First-principles data

The (Ti_Hf–Mg_Hf) defect complex in ordered Hf0.5Zr0.5O2 (No. 7) (polar orthorhombic phase, Hf and Zr in alternate (001) planes, charge -2, atom: Ti with 7 O at 1.80 to 2.46 Å, part of the defect) was studied in r2SCAN meta-GGA, where its net Bader charge on Ti in the ground state equals 2.29 e.
A Ti atom (bonded to 1 H at 1.74 Å and 6 N at 2.13 to 2.19 Å; bonded to the added H; 2.2 Å into the electrode from the electrode's outer plane) at interstitial H (3.2 Å into the electrode from the electrode's outer plane) in a stack of amorphous SiO2 between TiN(001) electrodes with 1.7 more O per nm² was studied in r2SCAN meta-GGA (remark: one small model of the interface), where its ground-state net Bader charge on the titanium atom equals 1.77 e.
Within r2SCAN meta-GGA, the Ti_i defect in NbC (No. 225) is found to have a net Bader charge of titanium of 1.23 e, a Ti site moment, m(Ti) of 0 Bohr magnetons, an Ω_rel of 22.0 Å³, a minimum Ti-C distance of 1.98 Å and a minimum Ti-Nb distance of 2.39 Å.
A Ti atom (bonded to 1 H at 1.81 Å, 1 C at 2.16 Å and 3 Al at 2.67 to 2.83 Å; bonded to the added H; in the electrode's outer plane) at H on O's site (1.6 Å into the monoclinic HfO2(001) from the electrode's outer plane) in a stack of monoclinic HfO2(001) sandwiched between Ti3AlC(001) electrodes was studied in r2SCAN meta-GGA (remark: one small model of the interface; the stack's own moments are left out), where its ground-state net Bader charge on the titanium atom equals 1.14 e.
The Ti_Pt defect in PtAl2 (No. 225) was studied in r2SCAN meta-GGA, where its net Bader charge of titanium equals 0.51 e, its Ti site moment, m(Ti) equals 0 Bohr magnetons, its Ω_rel equals 5.9 Å³ and its minimum Ti-Al distance equals 2.64 Å.
A Ti atom (bonded to 4 N at 2.05 to 2.13 Å and 2 O at 2.14 to 2.21 Å; bonded to the added N; in the electrode's outer plane that the polarization points towards) at N on O's site (1.5 Å outside the electrode's outer plane that the polarization points towards) in a stack of TiN(111)/o-Hf0.5Zr0.5O2/TiN(111) heterostructure with extra O at an areal density of 5.6 nm⁻² was studied in r2SCAN meta-GGA (remark: one small model of the interface; the oxide has a head-to-head domain wall), where its ground-state net Bader charge on the titanium atom equals 1.78 e.
Within r2SCAN meta-GGA, an excess Ti atom in non-crystalline In2O3 (net charge +4, mean of the cells) (remark: a learned potential made the glass) is found to have a Bader net charge qB of Ti at the initial site of the migration path of 2.29 e, an initial-state total magnetic moment for migration of 0.0 Bohr magnetons, a dNN(Ti) in the initial state of migration of 1.81 Å and a strain energy of the amorphous host at the initial state of the hop of 6.72 eV.
A surface Ti atom (bonded to 5 N, and to N of the adsorbate; 0.2 Å above the adsorbate-free surface's top heavy atom) beside the adsorbed product of the step Zr(NMe2)4 → Zr(NMe2)3* + NMe2* on bare TiN(100) (coverage 0.86 per nm²) was studied in r2SCAN on r2SCAN+rVV10 geometries (remark: the program warned about the relaxation's electronic state; the product may have lower forms), where its net Bader charge of the titanium atom in the ground state equals 1.96 e and its Bader charge on Ti in the core-hole state, including the charge of the hole equals 1.59 e.
Within r2SCAN meta-GGA, N on C's site next to Ti on Si's site in 4H-SiC (P63mc) (4H polytype, charge +1, on the C site with 4 Si at 1.88 to 1.90 Å and the Si site with 4 C at 1.88 to 1.89 Å, atom: Ti with 3 C at 1.98 to 2.01 Å and 1 N at 2.03 Å, part of the defect) is found to have a net Bader charge on Ti in the ground state of 1.80 e.
A surface Ti atom (bonded to 5 O, and to F of the adsorbate; 0.8 Å below the adsorbate-free surface's top heavy atom) beside intact adsorbed hexafluoroacetylacetone (enol) on bare anatase TiO2(101) (coverage 0.86 per nm²) was studied in r2SCAN on r2SCAN+rVV10 geometries (remark: at best metastable, as a reacted form is lower; less sure, as electrons probably drifted into a level that the hole pulls down), where its Bader charge on Ti in the core-hole state, including the charge of the hole equals 2.07 e.
The Ti_Ni defect in Ni2Al3 (No. 164) was studied in r2SCAN meta-GGA, where its net Bader charge of titanium equals 0.85 e, its Ti site moment, m(Ti) equals 0 Bohr magnetons, its Ω_rel equals 13.3 Å³, its minimum Ti-Al distance equals 2.50 Å and its minimum Ti-Ni distance equals 2.60 Å.
A surface Ti atom (bonded to 2 H and 9 Ti, and to 2 C of the adsorbate; 0.5 Å above the adsorbate-free surface's top heavy atom) beside reacted SiMe3(NHSiMe3) (split into C6H12NSi2 (on Ti) and 7 × H (on Ti)) on bare Ti(0001) (coverage 0.84 per nm²) was studied in r2SCAN on r2SCAN+rVV10 geometries (remark: other products may be lower), where its net Bader charge of the titanium atom in the ground state equals 1.22 e and its Bader charge on Ti in the core-hole state, including the charge of the hole equals 0.67 e.